DFT results

compound & symmetry & functional & atomic volume [Å3/atom] \\
\hline
Ga2Al4P5As & P3m1 & PET-OMAD-S (machine-learned potential) & 20.7 \\
C$_{10}$H$_4$As$_2$S$_2$ & P2$_1$/c & r²SCAN+D3(BJ) & 12.4 \\